Within PET-MAD-S 1.6+D3(BJ) (machine-learned potential), the (11-20) rhombohedral ordered Sn₀.₅Ge₀.₂₅Si₀.₂₅ surface (R3m) (film thickness: 6.4 Å, termination: H) is found to have a surface energy relative to the bulk and H2 molecules of 0.549 J/m².